DFT results

Q: What does GGA-PBEsol give for the (010) surface of Sc6Se5S (C2/m) (11.4 Å film)?
A: The surface energy is 0.86 J/m².

Task: estimate the PET-OMat-S (machine-learned potential) result for the (11-20) face of GeSi6C (#160) (film 7.4 angstroms in thickness).
Answer: surface energy 1.21 J/m²